Computed values

| formula | space group | system | functional | remark | result |
|---|---|---|---|---|---|
| Cd2TiSe2S2 | Fmm2 | - | DFT (r2SCAN) | - | formation energy -0.95 eV per atom |
| AlGa₂InSb₃As | P1, no. 1 | - | MACE-MPA-0 (machine-learned potential) | - | bulk modulus 49 GPa |
| Ba₂SrRuSe₆ (barium strontium ruthenium selenide) | I4/m, no. 87 | - | PBEsol+SOC | - | density of states within about 0.2 eV of the Fermi level 0.630 states/eV per atom; largest spin moment on one atom 0.459 μB; largest orbital moment on one atom, in size 0.125 μB |
| Ta₂H (tantalum hydride) | I4₁/amd, no. 141 | - | SG4 | - | density of states within about 0.4 eV of the Fermi level 0.518 states/eV per atom |
| Al₄Ga₂N₃As₃ | Cm, no. 8 | +1.6% strain along the [100] axis, no transverse cell relaxation | DFT (PBEsol) | without LO-TO splitting | highest zone-center phonon 662 cm⁻¹ |
| Sc₂GeSb₂Te₇ | P3̄m1, no. 164 | ε_biax = +2% in the (0001) plane, all other strains zero | rVV10 | without LO-TO splitting | highest zone-center phonon 209 cm⁻¹ |
| BeHgMg₂Se₄ (beryllium mercury magnesium selenide) | R3m, no. 160 | - | MN15-L | - | electron effective mass 0.18 electron masses |
| IrPdGeSi | Cmmm, no. 65 | - | DFT (PBEsol) | - | formation energy -0.33 eV per atom |
| intermetallic Mg₄Zn₃Ga | P4/mmm, no. 123 | - | SevenNet-l3i5 (machine-learned potential) | without LO-TO splitting | highest zone-center phonon 198 cm⁻¹ |
| EuC₂ (europium carbide) | I4/mmm, no. 139 | +3% isotropic strain within the (001) plane | hybrid DFT (HSE06) | - | lowest optical phonon at the zone centre (negative if imaginary) 141.1 cm⁻¹ |
| intermetallic Au₄CuGa | Cmmm, no. 65 | - | DFT (r2SCAN) | - | density of states within about 0.2 eV of the Fermi level 0.306 states/eV per atom; Drude plasma energy (mean over directions) 8.053 eV; resistivity times mean free path, ρλ (mean over directions) 8.751 10⁻¹⁶ Ω m² |
| tetragonal SiS₂ | - | - | GW (G0W0 from HSE06) | - | computed band gap 4.86 eV |
| Mg₃Te₂S | Cc, no. 9 | - | DFT (r2SCAN) | - | static dielectric constant 7.2 |
| intermetallic LaAu₅Zn | I4̄m2, no. 119 | - | PET-OMat-S (machine-learned potential) | - | lowest optical phonon at the zone centre (negative if imaginary) 26.40 cm⁻¹ |
| Co₃PtN (cobalt platinum nitride) | Pm3̄m, no. 221 | -1% isotropic strain within the (001) plane | r²SCAN+rVV10 | - | density of states within about 0.2 eV of the Fermi level 0.781 states/eV per atom; spin polarisation near the Fermi level -80.51 %; largest spin moment on one atom 1.791 μB |
| intermetallic CuAl₃ | C2/m, no. 12 | - | BLYP | - | volume 16.0 Å³ per atom |